With r2SCAN, we obtain for GeGa2O4 (Ama2) (+1% biaxial strain in the (010) plane) a longest center-to-vertex distance in the Ga coordination polyhedron of 1.900 Å and a perpendicular strain ε_⊥ along the (010) normal of -0.806 %.
With HSE06+D3, we obtain for GaBr2I (P-1) (at 6 GPa) a longest center-to-vertex distance in the Ga coordination polyhedron of 2.274 Å and a relative volume change of -29.53 %.
Calculations on ordered Ga0.75Al0.25P0.25As0.75 (No. 38) ((001) in-plane biaxial strain of +0.75%) with HSE06 yield a longest center-to-vertex distance in the Ga coordination polyhedron of 2.472 Å and a perpendicular strain ε_⊥ along the (001) normal of -0.663 %.
Calculations on CdInGaSe2Te2 (No. 5) (under 3 GPa) with r2SCAN yield a longest center-to-vertex distance in the Ga coordination polyhedron of 2.593 Å and a relative volume change of -7.734 %.
Calculations on ordered In0.5Al0.25Ga0.25Se (No. 1) ((001) in-plane biaxial strain of -0.8%) with PBEsol yield a longest center-to-vertex distance in the Ga coordination polyhedron of 2.448 Å and a perpendicular strain ε_⊥ along the (001) normal of 0.711 %.
With PBEsol, we obtain for LaGaSe2 (No. 4) (under 4 GPa) a longest center-to-vertex distance in the Ga coordination polyhedron of 3.147 Å and a relative volume change of -5.668 %.
With r2SCAN, we obtain for V3Zn6Al2Ga (No. 12) (under 4 GPa) a longest center-to-vertex distance in the Ga coordination polyhedron of 2.687 Å and a relative volume change of -2.781 %.
Calculations on orthorhombic perovskite lanthanum gallate ((001) in-plane biaxial strain of -0.75%) with r2SCAN yield a longest center-to-vertex distance in the Ga coordination polyhedron of 1.975 Å and a perpendicular strain ε_⊥ along the (001) normal of 0.588 %.